| Formula | System | Functional | Remark | Result |
|---|---|---|---|---|
| Si3N4/Al0.25Ga0.75N stack with interfaces on the polar Al0.25Ga0.75N faces | N atom (bonded to 3 Si at 1.64 to 1.70 Å; 4.6 Å from the defect's centre; 3.7 Å into the amorphous Si3N4 from the interface at the N face (000-1) of Al0.25Ga0.75N) at an N vacancy (charge +1; 0.8 Å into the Al0.25Ga0.75N from the interface at the N face (000-1) of Al0.25Ga0.75N) in a stack | PBEsol ΔSCF on HSE06 geometries | atoms' shifts narrowly missed their lab check; one small model of the interface | core-level N 1s binding-energy shift (relative to the same atom without the defect) 0.19 eV; initial-state part of the N 1s shift (relative to the same atom without the defect) 0.21 eV; final-state (screening) part of the N 1s shift (relative to the same atom without the defect) -0.02 eV |
| SiO2 on the polar faces of Al0.25Ga0.75N | N atom (bonded to 1 Si at 1.89 Å, 1 Al at 1.96 Å and 2 Ga at 1.97 Å; bonded to the added Si; 1.3 Å into the Al0.25Ga0.75N from the interface at the metal face (0001) of Al0.25Ga0.75N) at a Ga dangling bond (backed by three N) with Si in place of the Ga (charge 0; 0.5 Å into the Al0.25Ga0.75N from the interface at the metal face (0001) of Al0.25Ga0.75N) in a stack | HSE06 ΔSCF | atoms' shifts narrowly missed their lab check; one small model of the interface | core-level N 1s binding-energy shift (relative to the mean line inside the Al0.25Ga0.75N without the defect) -0.05 eV |